DFT (r2SCAN) run on Al8Fe5 (No. 217), Au substituting for Fe (12-fold site), 1 in 10 finished: DOS near EF (about ±0.4 eV) = 0.400 states/eV per atom, near-EF spin polarization = -28.78 %, total spin moment ms of the cell = 15.27 μ_B, largest atomic spin magnetic moment = 2.356 μ_B
DFT-PBEsol run on Al2ZnPd4La (No. 166), Cd substituting for Zn, 1 in 4 finished: DOS near EF (about ±0.4 eV) = 0.473 states/eV per atom
DFT-PBEsol run on Zr3TaSe8, P substituting for Se (site 4 of 4) in a sheet, 12.5% P finished: DOS near EF (about ±0.4 eV) = 0.218 states/eV per atom
DFT (r2SCAN) run on Ir2PdSn4 (R-3m) finished: DOS near EF (about ±0.4 eV) = 0.403 states/eV per atom